Calculated properties

Compound & Space group & Method & Remark & Result \\
\hline
tetragonal UPt$_2$Zn$_4$ & P4$_2$/mnm, tetragonal & r2SCAN & - & maximum local magnetic moment 2.41 μB; magnetic polarization J 0.00 T; absolute spin polarisation at the Fermi level 0.00 %; energy gain of the FM state over the most stable alternative spin configuration -9 meV per magnetic atom \\
triclinic Nd$_8$AlCr$_7$O$_{24}$ & P-1, triclinic & r2SCAN+U & 4f moments left out & maximum local magnetic moment 2.38 μB; magnetic polarization J 0.08 T; energy gain of the FM state over the most stable alternative spin configuration -43 meV per magnetic atom \\
trigonal HfNbTe$_4$ & P-3m1, trigonal & r2SCAN+rVV10 & the magnetic order is undecided & maximum local magnetic moment 0.43 μB; magnetic polarization J 0.04 T; absolute spin polarisation at the Fermi level 1 %; energy gain of the FM state over the most stable alternative spin configuration 0.0 meV per magnetic atom \\
tetragonal Mn$_3$Ni$_9$Ga$_4$ & P4/mmm, tetragonal & r2SCAN & - & maximum local magnetic moment 3.62 μB; magnetic polarization J 0.95 T; absolute spin polarisation at the Fermi level 0.00 %; energy gain of the FM state over the most stable alternative spin configuration 24 meV per magnetic atom \\
Y3CoO6 & Cmc21 & r2SCAN+rVV10 & - & maximum local magnetic moment 2.70 μB; magnetic polarization J 0.36 T; energy gain of the FM state over the most stable alternative spin configuration 1 meV per magnetic atom \\
monoclinic CuHg$_{12}$Cd$_{11}$O$_{24}$ & C2/m, monoclinic & r2SCANh & the magnetic order is undecided & maximum local magnetic moment 0.73 μB; magnetic polarization J 0.02 T \\
orthorhombic Ba$_3$Ti$_3$O$_8$ & Cmmm, orthorhombic & r2SCAN & the magnetic order is undecided & maximum local magnetic moment 0.19 μB; magnetic polarization J 0.03 T; absolute spin polarisation at the Fermi level 68 %; energy gain of the FM state over the most stable alternative spin configuration 2 meV per magnetic atom \\
monoclinic V$_5$Se$_8$ & C2/m, monoclinic & revTPSS & the magnetic order is undecided & maximum local magnetic moment 1.67 μB; magnetic polarization J 0.10 T; absolute spin polarisation at the Fermi level 21 %; energy gain of the FM state over the most stable alternative spin configuration -27 meV per magnetic atom \\